Computed values

At the DFT-r2SCAN level, CrMnB4 (Immm, No. 71) shows an electric field gradient (EFG) Vzz at chromium nuclei of 2.94 ×10²¹ V/m², a ηQ(Cr) of 0.19, a Cr NQCC (absolute value) of 10.7 MHz, a highest-frequency Cr NQR line of 5.37 MHz, an electric field gradient (EFG) Vzz at manganese nuclei of 2.95 ×10²¹ V/m² and a ηQ(Mn) of 0.87.
According to r2SCAN+U+rVV10, Tl2Cu3Br8 (C2/m) has an avg. Bader vol. (Tl) of 23.9 Å³, an avg. Bader vol. (Cu) of 13.5 Å³ and an avg. Bader vol. (Br) of 32.6 Å³.
According to DFT-r2SCAN, CoZr3S6 (R-3, No. 148) (remark: metallic, and in good metals electrons carry most of the heat) has a ratio of bulk to shear moduli (K/G) of 1.53, a longitudinal acoustic velocity of 5.36 km s⁻¹, a transverse sound velocity of 3.17 km s⁻¹, a mean sound speed of 3.51 km s⁻¹, a Debye temperature TD of 386 K and a κ_min of 0.89 W/(m K).
According to DFT-HSE06, Hg2NpO4 (P-1, No. 2) has a calculated band gap of 2.08 eV.
At the DFT-HSE06 level, BaAu2BiSb (P21/m) shows a calculated band gap in the presence of spin-orbit coupling of 0.00 eV.
According to r2SCAN+U, BaMn2(P2O7)2 (P-1, No. 2) has an elastic stiffness constant C44 of 34.4 GPa, an elastic stiffness constant C55 of 29.9 GPa, an elastic stiffness constant C66 of 56.4 GPa, an elastic stiffness constant C14 of -2.1 GPa, an elastic stiffness constant C15 of 5.1 GPa and an elastic stiffness constant C16 of -9.0 GPa.
At the DFT-r2SCAN level, BaLaZn2Ge2 (P-3m1) shows a L* (CIELAB colour) of 72, an a* coordinate in CIELAB color space of 6, a CIE 1976 b* coordinate of 5 and a metric chroma C*ab of 7.
At the r2SCAN+rVV10 level, C26H20B2Cl2N4O4 (P-1, No. 2) shows a conduction-band density-of-states effective mass of 9.5 m_0, an effective density of states in the conduction band at 300 K of 7.3e+20 cm⁻³, a gap to the next-higher conduction band of 1.89 eV, an effective hole mass of 4.0 m_0, a density-of-states mass md* for holes of 5.1 m_0 and a valence band effective density of states Nv at 300 K of 2.9e+20 cm⁻³.
According to r2SCAN shifted to the HSE06 gap, K2Mo2O5(SeO3)2 (Pnma, No. 62) has a na(589 nm) of 2.12, a real part of the refractive index for E ∥ b at 589 nm of 2.08 and a refractive index along the c axis at 589 nm of 1.96.
According to r2SCAN+rVV10, MgGa2Te2Se2 (P1) has a band gap pressure coefficient of 80.6 meV/GPa, a calculated band gap volume deformation potential of -2.79 eV, a calculated volume deformation potential of the minimum direct band gap of -2.87 eV and a bulk modulus (K) of 34.6 GPa.
At the DFT-r2SCAN level, the 99Ru Mössbauer spectrum of La4RuIn (F-43m) shows a Ru isomer shift relative to Ru metal of 0.15 mm/s, a nuclear quadrupole coupling constant of ruthenium of 0.55 mm/s, an electric field gradient (EFG) Vzz at ruthenium nuclei of 7.12 ×10²¹ V/m² and a ηQ(Ru) of 0.00.
At the DFT-r2SCAN level, NaHf2N3 (Cmcm, No. 63) shows a cohesive energy per atom with spin-orbit coupling (SOC) of 6.14 eV atom⁻¹.
According to DFT-r2SCAN, Y3Al2Ge4 (P-1, No. 2) has an unscreened plasma energy of the conduction electrons of 3.27 eV, a minimum Drude plasma frequency over polarization directions of 2.60 eV, a lowest plasmon energy ħω_pl of 15.12 eV, a fraction of incident sunlight absorbed by an opaque specimen of 43 %, a visible light transmission (VLT) through a 10 nm film of 19 % and a bandwidth of hyperbolic dispersion of 0.00 eV.
At the DFT-r2SCAN level, V2RhIr3 (Cmmm, No. 65) shows a Curie point Tc of 124 K, a mean-field estimate of the ordering temperature of 167 K, a θCW of 167 K and a bandwidth of the spin-wave dispersion of 367 meV.
According to DFT-r2SCAN, UNp2O6 (Immm, No. 71) has a conduction-band density-of-states effective mass of 8.1 m_0, an effective density of states in the conduction band at 300 K of 5.8e+20 cm⁻³, an energy separation to the next conduction band of the same spin of 0.00 eV, an effective hole mass of 11 m_0, a density-of-states mass md* for holes of 15 m_0 and a valence band effective density of states Nv at 300 K of 1.4e+21 cm⁻³.
At the r2SCAN+U level, Ga2VMoO6 (C2/c, No. 15) shows a magnetization M of 0.00 μB per atom.